Calculated properties

Calculations on Au₈Ge₂Bi [C2/m, no. 12] with DFT (r2SCAN) yield an Au-5d N(EF) per eV per Au atom of 0.11, a Ge-4s N(EF) per eV per Ge atom of 0.10, a Ge-4p N(EF) per eV per Ge atom of 0.52, a Bi-6s N(EF) per eV per Bi atom of 0.014 and a Bi-6p N(EF) per eV per Bi atom of 0.56.

With DFT (r2SCAN), we obtain for TbFe₄Al₈ [I4/mmm, no. 139] an average volume per atom of 14.6 Å³ per atom.

With DFT (r2SCAN), we obtain for La₂Rh₃IrGe₄ [P-4m2, no. 115] an average Bader volume of La of 20.6 Å^3, an average Bader volume of Rh of 19.7 Å^3, an average Bader volume of Ir of 21.9 Å^3 and an average Bader volume of Ge of 15.9 Å^3.

With r²SCAN+U, we obtain for CuP2O6 [C2/c] an average volume per atom of 11.3 Å³ per atom.

With DFT (r2SCAN), we obtain for CaAuP [Pnma, no. 62] a hull distance of 104 meV/atom, a cohesive energy (E_coh) of 3.87 eV per atom, a density of 6.47 g/cm^3 and a SOC-corrected formation energy of -0.910 eV per atom.

With DFT (r2SCAN), we obtain for K2CuF8 [C2/m] a copper site moment of 0.52 μ_B.

With DFT (r2SCAN), we obtain for Fe₂Co₅Ir [I4/mmm, no. 139] a total magnetic moment per atom of 2.02 Bohr magnetons per atom.

With r²SCAN+rVV10, we obtain for Sr3PuTe4 [P4/mmm] a total magnetic moment per atom of 0.00 Bohr magnetons per atom.

With DFT (r2SCAN), we obtain for B2 NiGa [Pm-3m, no. 221] a colour parameter L* of 72, an a* value of -7, a yellowness (b*) of -2 and a CIELAB chroma C* of 7.

Calculations on indium(III) sulfide (In₂S₃) [Cc, no. 9] with r²SCAN+rVV10 yield a hole effective mass at 9° from the c axis of 0.48 m_0, a b-axis hole mass mh,b of 3.8 m_0 and a hole effective mass mh* at 9° from the (100) normal of 6.5 m_0.

With DFT (r2SCAN), we obtain for BaMgAg2Zn2 [P-3m1] an absolute value of the nuclear quadrupole coupling constant of magnesium of 4.68 MHz, a maximum magnesium nuclear quadrupole resonance (NQR) frequency of 1.40 MHz, a Vzz(Ag) of 7.13 ×10²¹ V/m², a quadrupole asymmetry parameter for silver of 0.00, a Vzz(Zn) of 4.31 ×10²¹ V/m² and a quadrupole asymmetry parameter for zinc of 0.00.

Calculations on MgW2Ir3 [P4/mmm] with DFT (r2SCAN) yield a worst-axis resistivity scaling figure of merit ρ0 × λ of 10.6 ×10⁻¹⁶ Ω m².